{"compound": "trigonal Ba-Mg-Sn compound Ba2MgSn6", "space_group": "P-3m1", "method": "MACE-MPA-0 (machine-learned potential)", "remark": "without LO-TO splitting", "maximum zone-center phonon frequency (no LO-TO splitting) [1/cm]": 170}
{"compound": "tetragonal V-Co-Zn compound V2Co2Zn", "space_group": "P4/mbm", "method": "MACE-MPA-0 (machine-learned potential)", "remark": "without LO-TO splitting", "maximum zone-center phonon frequency (no LO-TO splitting) [1/cm]": 266}